r2SCAN on r2SCAN+rVV10 geometries predicts that a surface Ti atom (bonded to 8 Si, and to F of the adsorbate; 0.1 Å above the adsorbate-free surface's top heavy atom; one of 2 alike) beside intact adsorbed BF3 on bare TiSi2 (001) substrate (C54 phase) (coverage = 0.64/nm2) (remark: the thin slab distorts; the surface is metastable, as it has a lower form) has a Q_Bader of Ti (ground state) of 1.34 e and a net Bader charge of the core-ionized titanium atom, core-hole charge included of 0.94 e.